First-principles data

When CaHgI2 (R-3m) is calculated with PET-OMat-S (machine-learned potential) (remark: without LO-TO splitting), the highest Γ-point phonon frequency is 204 1/cm.
When PbN3Br (Pnma) is calculated with PET-MAD-S 1.6 (machine-learned potential) (remark: without LO-TO splitting), the highest Γ-point phonon frequency is 2145 1/cm.
When Ta3Mo8 (C2/m) is calculated with PBEsol (remark: without LO-TO splitting), the highest Γ-point phonon frequency is 260 1/cm.
When Nb2Mo2CN3 (P2/m) is calculated with PBEsol (remark: without LO-TO splitting), the highest Γ-point phonon frequency is 718 1/cm.
When RuTlOCl4 (C2/m) is calculated with rVV10 (remark: without LO-TO splitting), the highest Γ-point phonon frequency is 685 1/cm.
When SrScAs (P4/nmm) is calculated with PBEsol (remark: without LO-TO splitting), the highest Γ-point phonon frequency is 285 1/cm.
We ran PBEsol on ScNbSi (P4/nmm) (remark: without LO-TO splitting) and found that its highest Γ-point phonon frequency is 334 1/cm.
When Ag2CuInSe4 (I-42m) is calculated with PBEsol (remark: without LO-TO splitting), the highest Γ-point phonon frequency is 237 1/cm.
We ran SevenNet-0 (machine-learned potential) on Nb2BAs (P63/mmc) (remark: without LO-TO splitting) and found that its highest Γ-point phonon frequency is 310 1/cm.
When CsKPdH4 (I-4m2) is calculated with PET-MAD-S 1.6 (machine-learned potential) (remark: without LO-TO splitting), the highest Γ-point phonon frequency is 1912 1/cm.
We ran MACE-MPA-0 (machine-learned potential) on ZrNi3Zn2 (P-3m1) (remark: without LO-TO splitting) and found that its highest Γ-point phonon frequency is 228 1/cm.
We ran MACE-MPA-0 (machine-learned potential) on Fe2CoNi4 (I4/mmm) (remark: without LO-TO splitting) and found that its highest Γ-point phonon frequency is 260 1/cm.